We ran rev-vdW-DF2 on hexagonal TaMoSe2Te2 in P-6m2 (remark: doubtful) and found that its density of states N(E) averaged over approximately EF ± 0.4 eV is 0.527 states/eV per atom. When neutral v_{Mn} in L10 PtMn (32-atom simulation cell) is calculated with PBE, the density of states N(E) averaged over approximately EF ± 0.4 eV is 0.570 states/eV per atom, the spin polarisation of the electronic states near the Fermi level is 3.76 %, the total spin magnetic moment of the cell is 4.24 μ_B and the largest atomic spin magnetic moment is 3.712 μ_B. When neutral v_{Ti} in orthorhombic HfTiSi4 in Amm2 (30-atom supercell, -2.4% in-plane biaxial strain, (010)-oriented in the ordered crystal's frame) is calculated with LDA, the density of states N(E) averaged over approximately EF ± 0.4 eV is 0.262 states/eV per atom. We ran PBE on orthorhombic TiNbAl6 in Cmmm and found that its density of states N(E) averaged over approximately EF ± 0.4 eV is 0.335 states/eV per atom. When trigonal HfWN2 in P3 is calculated with PBE, the density of states N(E) averaged over approximately EF ± 0.4 eV is 0.150 states/eV per atom. When L21 Ni2MgSn is calculated with PBE, the density of states N(E) averaged over approximately EF ± 0.4 eV is 0.532 states/eV per atom. When rhombohedral Sc2CO in R-3m is calculated with SCAN, the density of states N(E) averaged over approximately EF ± 0.4 eV is 0.077 states/eV per atom. When neutral v_{Se} (next to 3 Mo) in trigonal TaMoS2Se2 in P3m1 (24-atom simulation cell) is calculated with PBE+D3(BJ) (remark: doubtful: the average over energy may be far from the value at the Fermi level itself, and can even change the other way), the density of states N(E) averaged over approximately EF ± 0.4 eV is 0.488 states/eV per atom. We ran PBE on trigonal NbSiC2 in P3m1 and found that its density of states N(E) averaged over approximately EF ± 0.4 eV is 0.284 states/eV per atom. When neutral v_{Sb} in hexagonal SrCuSb in P6_3/mmc (24-atom simulation cell) is calculated with PBEsol, the density of states N(E) averaged over approximately EF ± 0.4 eV is 0.309 states/eV per atom. We ran r²SCAN on As_{S} (next to 3 Ta) in hexagonal TaWS4 in P-6m2 (1 out of 16) and found that its density of states N(E) averaged over approximately EF ± 0.4 eV is 0.340 states/eV per atom. We ran rVV10 on Ti_{Zr} (site 1 of 2) in monoclinic HfZr2S2Se2Te2 in C2 (1 out of 6) and found that its density of states N(E) averaged over approximately EF ± 0.4 eV is 0.229 states/eV per atom.